compound & space group & case & theory & result \\
\hline
alpha-BaZr(PO4)2 & C2/m & - & r²SCAN & volume 15.0 Å³/atom \\
orthorhombic Mn2FeRh4Sb & Pmmn & - & r²SCAN & maximum local magnetic moment 4.01 μB; saturation magnetisation μ_0M_s 1.49 T; magnitude of the spin polarization at the Fermi level 49 %; energy gain of the FM state over the most stable alternative spin configuration 35 meV per magnetic atom \\
D8m pentamolybdenum trisilicide & - & (100) surface & r²SCAN & surface energy γ 2.55 J m⁻² \\
MnCo4Al5 & R-3m & - & r²SCAN & volumetric mass density 5.93 g cm⁻³; energy above the convex hull of competing phases 45 meV/atom; cohesive energy per atom 4.46 eV/atom; total density of states (TDOS) at EF 0.25 per eV per atom \\